Calculated properties

At the derived from G0W0@r²SCAN level, γ-InSe shows a distance of the one-shot GW band gap from 2.3 eV of 0.85 eV. According to derived from G0W0@r²SCAN, Ga3AlSe4 (space group P3m1) (start: r²SCAN) has a distance of the one-shot GW band gap from 2.3 eV of 0.06 eV. At the derived from G0W0@r²SCAN level, In3 Li1 P2 S2 (space group P-4m2) (start: r²SCAN) shows a distance of the one-shot GW band gap from 2.3 eV of 0.20 eV. At the derived from G0W0@r²SCAN level, LiIn2PS2 (space group I-4m2) (start: r²SCAN) shows a distance of the one-shot GW band gap from 2.3 eV of 0.18 eV. At the derived from G0W0@r²SCAN level, As1 Li1 Mg1 (space group F-43m) (start: r²SCAN) shows a distance of the one-shot GW band gap from 2.3 eV of 0.24 eV. At the derived from G0W0@r²SCAN level, K2NaInP2 (space group Ibam) shows a distance of the one-shot GW band gap from 2.3 eV of 0.07 eV.